Task: estimate the TASK result for a near-interface F-decorated C_Si defect in the polar-face SiO2/4H-SiC stack (d = 3.2 Å into 4H-SiC, interface 1: SiO2/Si-face 4H-SiC(0001)) (remark: one site in one model; a metastable level in HSE06; includes a wider rearrangement of the stack; its depth differs with its charge; the same calculation in HSE06 missed its lab check).
Answer: Fermi level above the 4H-SiC VBM at which charge states +2 and +1 have equal formation energy 0.14 eV

Task: estimate the DFT (r2SCAN) result for layered hexagonal (held flat) AlN with Mg on 8.33% of the cation sites and Hf on 8.33% of the cation sites (clamped to the wurtzite phase's (0001) plane at +1% biaxial strain, one quasi-random Al40Mg4Hf4N48 cell) (remark: not checked against measurements).
Answer: total energy relative to the wurtzite-structure film 261.8 meV per formula unit